Calculated properties

Ga3PAsSb (Imm2), (100) surface, 4.0 Å film by revPBE → electron affinity 3.67 eV